When WMoO6 [Cmmm] is calculated with r²SCAN (remark: doubtful), the hole mass (harmonic mean over directions) is 1.872 m_e.